compound, space group, functional, separation of the two highest valence bands in the VBM spin channel [eV]
BiGaRuO6, P42nm, r2SCAN, 0.16
Ag2Cr2TiSe6 (silver chromium titanium selenide), P-31m, r2SCAN, 0.00
GdV(PO4)2, C2, r2SCAN+U, 0.36
RbEu2Br5 (rubidium europium bromide), I4/mcm, r2SCAN+rVV10, 0.00